Calculated properties

monoclinic Ca8MnFe2N8 (C2/m)
functional: r2SCAN
average volume per atom: 16.0 Å^3/atom

hexagonal CaAl9TiO15(BO3) (P63/m)
functional: r2SCAN
average volume per atom: 9.1 Å^3/atom